Simulation summary

Formula & Symmetry & Case & Functional & Remark & Result \\
\hline
Mo(110) with one threefold-site O atom per two top-layer Mo atoms (2×1 periodicity) & - & S atom (in SH; bonded to H, and to 3 Mo of the surface) of reacted H2S (split into SH (on Mo) and H (on Mo)), adsorbed at a surface density of 0.89 × 10¹⁴ per cm² & r2SCAN on r2SCAN+rVV10 geometries & other products may be lower & Bader charge of S (ground state) -0.47 e; Bader charge of S (with the core hole, counting its charge) -0.38 e; adsorbate's gain of Bader electrons with the core hole (which overstates the charge transfer) 0.69 \\
Ru(0001) (clean surface) & - & S atom (bonded to 3 Ru of the surface) of adsorbed atomic S, adsorbed at a surface density of 0.99 × 10¹⁴ per cm² & r2SCAN on r2SCAN+rVV10 geometries & - & Bader charge of S (ground state) -0.46 e; Bader charge of S (with the core hole, counting its charge) -0.44 e; adsorbate's gain of Bader electrons with the core hole (which overstates the charge transfer) 0.98 \\
clean (001) face of TiSi₂ in the C54 structure & - & S atom (bonded to 2 C, and to Ti of the surface) of intact adsorbed thiophene, adsorbed at a surface density of 0.64 × 10¹⁴ per cm² & r2SCAN on r2SCAN+rVV10 geometries & the thin slab distorts; the surface is metastable, as it has a lower form & Bader charge of S (ground state) -0.13 e; Bader charge of S (with the core hole, counting its charge) -0.17 e; adsorbate's gain of Bader electrons with the core hole (which overstates the charge transfer) 0.73 \\
amorphous Al2O3 with 7.2 F per nm² & - & S atom (bonded to 2 H, and to Al of the surface; donating an H bond to F) of intact adsorbed H2S, coverage 0.90 per nm² & r2SCAN on r2SCAN+rVV10 geometries & one small patch, and a learned potential made the glass; the surface is metastable, as it has a lower form; a bond of the surface opens & Bader charge of S (ground state) -0.13 e; Bader charge of S (with the core hole, counting its charge) -0.11 e; adsorbate's gain of Bader electrons with the core hole (which overstates the charge transfer) 0.16 \\
bare Si(100), with buckled dimers (p(2×2)) & - & S atom (bonded to 4 F, and to 2 Si of the surface) of intact adsorbed SF4, coverage 0.85 per nm² & r2SCAN on r2SCAN+rVV10 geometries & at best metastable, as a reacted form is lower; less sure, as electrons probably drifted into a level that the hole pulls down & Bader charge of S (with the core hole, counting its charge) 1.17 e; adsorbate's gain of Bader electrons with the core hole (which overstates the charge transfer) 0.66 \\
Ir(111)-(2×2) with 0.25 ML of O in fcc sites & - & S atom (bonded to 3 Ir of the surface) of adsorbed atomic S, adsorbed at a surface density of 0.98 × 10¹⁴ per cm² & r2SCAN on r2SCAN+rVV10 geometries & - & Bader charge of S (ground state) -0.15 e; Bader charge of S (with the core hole, counting its charge) -0.25 e; adsorbate's gain of Bader electrons with the core hole (which overstates the charge transfer) 1.10 \\
bare NiAl(110) & - & S atom (in F3S; bonded to 3 F, and to Ni of the surface) of reacted SF6 (split into F3S (on Ni) and 3 × F (on Al)), coverage 1.08 per nm² & r2SCAN on r2SCAN+rVV10 geometries & other products may be lower & Bader charge of S (ground state) 2.06 e; Bader charge of S (with the core hole, counting its charge) 1.31 e; adsorbate's gain of Bader electrons with the core hole (which overstates the charge transfer) 1.18 \\
W & Im-3m, cubic & S_W at the unstable stacking fault along the 1/2[1-11] slip path on (110) & r2SCAN meta-GGA & - & Bader charge of S (on the site nearest the fault plane) -1.10 e; distance from S to its nearest atom (on the site nearest the fault plane) 2.382 Å; Bader charge of S (far from the fault) -0.98 e; distance from S to its nearest atom (far from the fault) 2.481 Å; relaxation volume (far from the fault) -1.3 Å³ \\